DFT results

According to Stillinger-Weber (force field), Cd2HgS2Te (P3m1) has a volume of 28 Å³/atom. At the LC-ωPBE level, HfSn2GeO8 (Cmm2) shows a computed smallest direct gap of 9.348 eV.